Calculated properties

Task: estimate the DFT-r2SCAN result for CaZn2O3 in P3m1 (remark: the magnetic order is undecided).
Answer: net spin moment 0.0 Bohr magnetons per atom